DFT results

monoclinic hafnium dioxide [P2₁/c, monoclinic], complex formed by a Mg atom occupying a Hf lattice site and a Li interstitial defect, charge 0, spin 1/2, about C1 symmetry, nucleus: O with 1 Li at 2.01 Å, 2 Hf at 2.03 to 2.13 Å and 1 Mg at 2.07 Å, 2.68 Å from the atom with the most spin; HSE (remark: this charge is never the stable one); ¹⁷O HFC principal value A_ii (lowest in magnitude): -1.35 MHz; principal component of A(¹⁷O) with the second-largest magnitude: -1.41 MHz; ¹⁷O A-tensor eigenvalue of largest magnitude: -20.4 MHz; core contribution to the ¹⁷O Fermi contact term: 5.11 MHz